{"formula": "HgZnS2", "sg": "P-4m2", "xc": "Boltzmann equation in r2SCAN+rVV10", "wave-like tunneling fraction of the lattice thermal conductivity at 300 K from the Boltzmann transport equation with r2SCAN [%]": 4.83, "lattice thermal conductivity anisotropy ratio κ_max/κ_min at 300 K (BTE, r2SCAN)": 2.42, "smallest principal value of the lattice thermal conductivity tensor at 300 K from the Boltzmann transport equation with r²SCAN [W/mK]": 1.14, "mean relative phonon linewidth at 300 K (BTE, r2SCAN) [%]": 3.55, "average lattice thermal conductivity at 300 K (r2SCAN+rVV10) [W/mK]": 2.22}
{"formula": "Al₅CuSe₈", "sg": "F4̄3m, #216", "xc": "DD-RSH-CAM with spin-orbit coupling", "calculated DD-RSH-CAM Eg(min. direct) − Eg(fundamental) [eV]": 0.00}
{"formula": "scheelite-type NbDyO₄", "xc": "HSE06", "remark": "4f moments left out", "total magnetic moment per atom [μ_B/atom]": 0.00}
{"formula": "RbCu2TaTe4", "sg": "Ama2", "xc": "at 0 K, r2SCAN+rVV10", "max. clamped EO coefficient rij [pm/V]": 1.68, "largest n³r at constant strain [pm/V]": 29.5, "maximum clamped electro-optic figure of merit n³r/ε (ε along the field) [pm/V]": 3.44}
{"formula": "SnHgRb₂Se₄", "sg": "I4̄2m, #121", "xc": "r2SCAN", "volume [Å3/atom]": 31.2}
{"formula": "AlZnAsSe", "sg": "R3m, #160", "xc": "r2SCAN's bands fitted to HSE06's (with spin-orbit coupling)", "HSE06+SOC band gap of the bands used [eV]": 2.31}
{"formula": "Co₂Zr₆N", "sg": "P2₁/c, #14", "xc": "r2SCAN", "density ρ [g/cm³]": 6.95, "E_compound − E_competing phases [meV per atom]": 40, "crystal binding energy relative to isolated atoms [eV/atom]": 5.93, "electronic density of states at the Fermi level N(EF) [per eV per atom]": 0.74}
{"formula": "Zr₄SiC₂(023) surface", "sg": "Cmcm, #63", "xc": "r2SCAN", "surface energy [J m-2]": 2.01}